Simulation summary

Ir6/Ag(111) (not reacted with the substrate) was studied in RPBE (remark: the same calculation in r2SCAN+rVV10 missed its lab check), where its energy of the heaped or upright form less the flat-lying form equals 0.32 eV.

t-ZrO2:La (P42/nmc) with 6.25% La on the cation sublattice and 1.56% charge-compensating V_O on the O sublattice (in-plane cell vectors of the polar phase's (001) plane scaled by -2% biaxial strain, own orientation of lowest energy, one special quasi-random Zr30La2O63 cell) was studied in DFT-LDA (remark: the same calculation in r2SCAN+rVV10 missed its lab check; functionals disagree widely), where its mean static relative permittivity at constant strain equals 39.7, its total (electronic + ionic) out-of-plane dielectric constant at fixed strain, with the fourfold axis normal to the film equals 22.0, its lowest principal static κ at fixed strain equals 21.9, its ε_2^S (static, ε_1^S ≤ ε_2^S ≤ ε_3^S, principal values) equals 43.4 and its highest principal static k value at fixed strain equals 53.9.

the dissociation of adsorbed WO2Cl2 into adsorbed WOCl2 and O on W(110) was studied in RPBE//rev-vdW-DF2 (remark: the saddle has no imaginary mode on a rigid slab; it probably has a faster way to split; further bonds break past the saddle), where its transition-state energy relative to the gas-phase reactant equals -2.17 eV.

Within RPBE//rev-vdW-DF2, RuF5* on Al-terminated RuAl(100) (remark: the same calculation in rev-vdW-DF2 missed its lab check on binding energies) is found to have a harmonic free energy of adsorption at 10 Pa and 200 °C of -6.30 eV, a harmonic free energy of adsorption at 10 Pa and 300 °C of -6.01 eV and a harmonic free energy of adsorption at 10 Pa and 400 °C of -5.72 eV.

Within harmonic transition-state theory on rev-vdW-DF2, the conversion of adsorbed CHC(CF3)O and adsorbed oxygen into adsorbed CC(CF3)O and adsorbed OH on Rh(111) (remark: this method missed its lab check on barriers) is found to have a log10 of the forward rate coefficient in s⁻¹ per surface site at 200 °C, for unit coverages of the reactants of -0.5, a log10 of the forward rate coefficient in s⁻¹ per surface site at 300 °C, for unit coverages of the reactants of 1.9, a log10 of the forward rate coefficient in s⁻¹ per surface site at 400 °C, for unit coverages of the reactants of 3.6 and a log10 of the reverse rate coefficient in s⁻¹ per surface site at 300 °C, for unit coverages of the reacting species of 3.7.

Within HISS, interstitial H near the interface of Si4O5N2 on Si(001) (0.5 Å into the amorphous Si4O5N2 from interface 1, bonded to 1 Si at charge +1, bonded to 1 Si at charge -1, Fermi level at the VBM of Si, against H2 molecules) (remark: one site in one model; includes a wider rearrangement of the stack; not converged with the cell's size; not checked against measurements) is found to have a defect formation energy E_f for q = -1 of 1.04 eV.

An O atom (bonded to S) of intact adsorbed SO2 on clean Ir(111) surface (adsorbate coverage of 0.98 per nm²) was studied in r2SCAN ΔSCF on r2SCAN+rVV10 geometries, where its binding energy E_b of the oxygen 1s level with respect to the Fermi energy after calibration to one experimental line equals 529.97 eV.

Within r2SCAN + T-matrix and Boltzmann transport, Cu incorporated on the C sublattice (Cu_C) in 4H-SiC (polytype 4H, quasicubic carbon site, charge-neutral with 3 unpaired electrons, 1×10^20 defects per cm³) (remark: this method missed its lab check; leaves out scattering by the defect's spin or reorientation) is found to have a lattice thermal conductivity perpendicular to the c axis at 300 K of 179 W/mK and a c-axis lattice thermal conductivity κ_L at 300 K of 158 W/mK.

Within r2SCAN+rVV10, one triplet O2 molecule in P-doped silica glass (PSG, atomic P/Si = 1/8, Si32P4O74 supercell) (remark: not checked against measurements; the glass is a bond-switching model; the search can miss sites where the gas takes an electron or reacts) is found to have a median permeation barrier over 5 cells (highest point on the lowest-barrier path through the glass, relative to the free gas) of 0.54 eV, a gas permeation activation barrier with zero-point vibrational energy (free gas to the highest point on the easiest path through the amorphous matrix, median for 5 cells) of 0.59 eV, a migration barrier from the lowest-energy site to the highest saddle point on the most favorable path through the glass, median across 5 simulation cells of 0.83 eV and a ZPE-corrected E_a for diffusion (energy maximum on the lowest-barrier route through the amorphous solid, relative to the deepest site, median of 5 cells) of 0.86 eV.

Within transition-state theory on ωB97M-V//r2SCAN+rVV10, the etch step (*O)2Si(OH)2 + HF(g) → (*O)2SiF(OH) + H2O(g) (HF replacing OH) on α-quartz SiO2(0001) with 9.7 geminal silanols per nm² (1.44 nm² cell) (remark: r2SCAN+rVV10 missed its lab check on barriers) is found to have a lg(r/s⁻¹) per free surface site at 25 °C, starting from the gas at a pressure of 1 Torr of -9.0, a lg(r/s⁻¹) per free surface site at 250 °C, starting from the gas at a pressure of 1 Torr of -4.2, a lg(r/s⁻¹) per free surface site at 600 °C, starting from the gas at a pressure of 1 Torr of -1.7, a log10 of the first-order rate constant in s⁻¹ for reaction of the adsorbed reactant at 25 °C of -6.0, a log10 of the first-order rate constant in s⁻¹ for reaction of the adsorbed reactant at 250 °C of 1.9 and a log10 of the first-order rate constant in s⁻¹ for reaction of the adsorbed reactant at 600 °C of 6.0.

Within rev-vdW-DF2, a bilayer of WSSe (S-W-Se from the bottom) on MoSe2 midway between AbA BaB and AbA CbC stacking (bottom-up stacking notation, uppercase anions, strained into a commensurate 1×1 cell) (remark: not checked against measurements) is found to have a Δφ (electrostatic potential in vacuum, above minus below) of 659.2 mV.

An O atom (bonded to 1 Ga and 2 Zn at 1.79 to 1.97 Å) (the lower in coupling of 2 such) in amorphous In-Ga-Zn oxide (In:Ga:Zn = 1:3:6) (defect-free, quenched sample 2) was studied in r2SCAN meta-GGA (remark: such values missed their lab check; a learned potential made the glass), where its ¹⁷O quadrupolar coupling constant C_Q equals -5.09 MHz and its asymmetry parameter η of the electric field gradient tensor equals 0.73.

the gas-phase electron-impact dissociative ionization e + WO2F → WO2⁺ + F + 2e was studied in PBE0-D3(BJ)//ωB97X-D3(BJ) (remark: not checked against measurements), where its thermodynamic threshold energy at 0 K equals 14.91 eV.

Within scalar-relativistic r2SCAN, the rubidium–lanthanum neutral-atom pair in isolation (La → Rb (at rest), vs. E_lab, classical scattering on the repulsive part of V(r), lowest state found) (remark: not checked against measurements) is found to have an elastic stopping cross section at 263 eV of 729 eV Å², an elastic stopping cross section at 788 eV of 1320 eV Å², an elastic stopping cross section at 2625 eV of 2330 eV Å² and an elastic stopping cross section at 7876 eV of 3700 eV Å².

the reaction CHNH* → HCN* + H* on Si-terminated C49-TiSi2(021) (axes a < c < b) was studied in rev-vdW-DF2, where its d_TS(N-H), breaking bond equals 1.35 Å, its abs(ν_imag) at the TS, rigid slab equals 1246 1/cm, its net atomic Bader charges summed over the adsorbate in the transition state equals -1.91 e and its ΔZPE‡ (forward) equals -0.20 eV.

Al incorporated on the Sc sublattice (Al_Sc) in cubic Sc2O3 [Ia-3] (at the 8a Wyckoff position with 6 O nearest neighbours, average distance 2.12 Å) was studied in HSE06 hybrid DFT, where its r_min(Al–O), charge state q = +2 equals 1.82 Å and its Al off-site displacement, q = +2 equals 0.32 Å.